DFT results

CuNbTe2 (P21/m) by DFT-r2SCAN => current spin polarization P (majority minus minority) 0.00 %